First-principles data

crystal & space group & case & functional & remark & result \\
\hline
Sr2TiRuO6 & P4/mmm & - & AM05 & - & electronic density of states near the Fermi level (within about 0.2 eV) 0.386 states/eV per atom; spin polarisation in the vicinity of the Fermi level 10.34 %; largest single-site spin moment (m$_{max}$) 0.194 μ_B \\
trigonal NbMoS$_{2}$Se$_{2}$ & P3m1, No. 156 & -0.8% (0001) biaxial strain & PBE+D3(BJ) & - & electronic density of states near the Fermi level (within about 0.2 eV) 0.462 states/eV per atom; strain energy 1.987 meV per atom; mean in-plane normal stress in the tension-positive convention -1.866 GPa \\
orthorhombic InTaSe$_{4}$ & Cmmm, No. 65 & lattice fixed to that of BiTaSe$_{4}$ & DFT (PBE) & - & electronic density of states near the Fermi level (within about 0.2 eV) 0.265 states/eV per atom \\
cubic Co$_{3}$LaB & Pm$\bar{3}$m, No. 221 & - & DFT (PBEsol) & - & electronic density of states near the Fermi level (within about 0.2 eV) 0.782 states/eV per atom; spin polarisation in the vicinity of the Fermi level -33.80 %; largest single-site spin moment (m$_{max}$) 0.190 μ_B \\
orthorhombic ordered Sn$_{0.7}$Si$_{0.3}$ & Imm2, No. 44 & +2% biaxial strain in (001), no Poisson relaxation & DFT (PBEsol) & - & electronic density of states near the Fermi level (within about 0.2 eV) 0.519 states/eV per atom; strain energy 6.965 meV per atom; mean in-plane normal stress in the tension-positive convention 2.227 GPa \\
CuBi & R-3m & - & r2SCAN meta-GGA & - & electronic density of states near the Fermi level (within about 0.2 eV) 0.439 states/eV per atom; average electron speed at the Fermi level 12.46 10⁵ m/s \\
cubic TiAuPdSn & F$\bar{4}$3m, No. 216 & external pressure of 15 GPa & DFT (PBEsol) & - & electronic density of states near the Fermi level (within about 0.2 eV) 0.580 states/eV per atom \\
trigonal MnFe$_{2}$Pt & P3m1, No. 156 & lattice fixed to that of MnFe$_{2}$Co & SCAN & doubtful & electronic density of states near the Fermi level (within about 0.2 eV) 0.930 states/eV per atom; average electron speed at the Fermi level 3.595 10⁵ m/s \\
Hf$_{2}$CS MAX phase & - & - & LAK & doubtful & electronic density of states near the Fermi level (within about 0.2 eV) 0.174 states/eV per atom \\
tetragonal Cu$_{2}$TlTe$_{2}$ & I4/mmm, No. 139 & - & r2SCAN meta-GGA & - & electronic density of states near the Fermi level (within about 0.2 eV) 0.322 states/eV per atom \\
cubic Sr$_{2}$NbAgO$_{6}$ & Fm$\bar{3}$m, No. 225 & - & PBE+rVV10L & - & electronic density of states near the Fermi level (within about 0.2 eV) 0.263 states/eV per atom \\
trigonal Ag$_{2}$In$_{2}$Bi & P3m1, No. 156 & - & DFT (PBE) & - & electronic density of states near the Fermi level (within about 0.2 eV) 0.405 states/eV per atom \\
orthorhombic ordered Sn$_{0.5}$Ge$_{0.5}$ & Imm2, No. 44 & -1.2% (100) biaxial strain & DFT (PBEsol) & doubtful & electronic density of states near the Fermi level (within about 0.2 eV) 0.105 states/eV per atom \\
monoclinic IrPt$_{2}$PdSi$_{4}$ & Pm, No. 6 & uniaxially strained by -1.5% along [010] & DFT (PBEsol) & - & electronic density of states near the Fermi level (within about 0.2 eV) 0.236 states/eV per atom; strain energy 1.541 meV per atom; σ (uniaxial, tension positive) -2.140 GPa \\
monoclinic TaVCN & Cm, No. 8 & - & DFT (PBE) & - & electronic density of states near the Fermi level (within about 0.2 eV) 0.672 states/eV per atom; average electron speed at the Fermi level 2.444 10⁵ m/s \\
Sr2NbTiO6 & P4/mmm & +2% uniaxial strain along [001], other dimensions held & DFT (PBE) & - & electronic density of states near the Fermi level (within about 0.2 eV) 0.209 states/eV per atom; strain energy 4.839 meV per atom; σ (uniaxial, tension positive) 5.796 GPa \\
tetragonal Li$_{3}$In & I4/mmm, No. 139 & lattice fixed to that of Li$_{3}$Al & DFT (PBE) & - & electronic density of states near the Fermi level (within about 0.2 eV) 0.359 states/eV per atom; average electron speed at the Fermi level 7.416 10⁵ m/s \\
trigonal ordered Si$_{0.5}$Ge$_{0.25}$Sn$_{0.25}$ & P3m1, No. 156 & +2.4% biaxial strain in (10$\bar{1}$0), no Poisson relaxation & DFT (PBEsol) & - & electronic density of states near the Fermi level (within about 0.2 eV) 0.042 states/eV per atom \\
RuNiAl2 & Cmmm & +1% uniaxial strain along [100] & DFT (PBEsol) & - & electronic density of states near the Fermi level (within about 0.2 eV) 0.242 states/eV per atom; strain energy 0.934 meV per atom; σ (uniaxial, tension positive) 2.523 GPa \\
cubic ScCuCdAl & F$\bar{4}$3m, No. 216 & - & DFT-LDA & - & electronic density of states near the Fermi level (within about 0.2 eV) 0.358 states/eV per atom; average electron speed at the Fermi level 6.438 10⁵ m/s \\
hexagonal TaAl & P$\bar{6}$m2, No. 187 & - & DFT (PBE) & - & electronic density of states near the Fermi level (within about 0.2 eV) 0.487 states/eV per atom; average electron speed at the Fermi level 5.885 10⁵ m/s \\
monoclinic HfZrSiGe & Pm, No. 6 & - & rev-vdW-DF2 & - & electronic density of states near the Fermi level (within about 0.2 eV) 0.314 states/eV per atom \\
tetragonal ZnCuO$_{2}$ & P4mm, No. 99 & - & r2SCAN meta-GGA & - & electronic density of states near the Fermi level (within about 0.2 eV) 0.217 states/eV per atom; average electron speed at the Fermi level 5.522 10⁵ m/s \\
rhombohedral GaBAsSb & R3m, No. 160 & lattice fixed to that of GaBPSb & optB88-vdW & - & electronic density of states near the Fermi level (within about 0.2 eV) 0.425 states/eV per atom \\
NbAu7 & Im-3m & - & revPBE & - & electronic density of states near the Fermi level (within about 0.2 eV) 1.488 states/eV per atom \\
CoNiSi2 & P4/mmm & on the lattice of CoPdSi2 & r2SCAN meta-GGA & - & electronic density of states near the Fermi level (within about 0.2 eV) 0.365 states/eV per atom; average electron speed at the Fermi level 4.904 10⁵ m/s; spin polarisation in the vicinity of the Fermi level -17.05 %; largest single-site spin moment (m$_{max}$) 0.913 μ_B \\
tetragonal CdSn$_{3}$S$_{4}$ & P4mm, No. 99 & external pressure of 4 GPa & rev-vdW-DF2 & - & electronic density of states near the Fermi level (within about 0.2 eV) 0.231 states/eV per atom \\
cubic zirconium(II) hydride & Fm$\bar{3}$m, No. 225 & lattice fixed to that of TiH$_{2}$ & DFT (PBE) & - & electronic density of states near the Fermi level (within about 0.2 eV) 0.370 states/eV per atom; average electron speed at the Fermi level 3.066 10⁵ m/s; elastic constant C$_{11}$ 214.4 GPa; elastic constant C$_{12}$ 381.0 GPa; elastic constant C$_{44}$ -77.80 GPa \\
tetragonal Ni$_{4}$CuSn$_{5}$ & P4/m, No. 83 & - & TPSS & - & electronic density of states near the Fermi level (within about 0.2 eV) 0.556 states/eV per atom \\
tetragonal ordered Hf$_{0.5}$Zr$_{0.5}$C & P4/mmm, No. 123 & uniaxial strain ∥ [100]: -4.5%, transverse dimensions constant & rSCAN & - & electronic density of states near the Fermi level (within about 0.2 eV) 0.120 states/eV per atom \\
cubic SrVO3 & Pm-3m & +1% biaxial strain in the (111) plane, other dimensions held & DFT (PBEsol) & - & electronic density of states near the Fermi level (within about 0.2 eV) 0.321 states/eV per atom; largest single-site spin moment (m$_{max}$) 0.000 μ_B; strain energy 3.119 meV per atom; mean in-plane normal stress in the tension-positive convention 4.595 GPa \\
orthorhombic PtNiSi$_{2}$ & Pmc2$_{1}$, No. 26 & uniaxially strained by -3.6% along [010] & DFT (PBEsol) & - & electronic density of states near the Fermi level (within about 0.2 eV) 0.213 states/eV per atom; strain energy 10.52 meV per atom; σ (uniaxial, tension positive) -7.061 GPa \\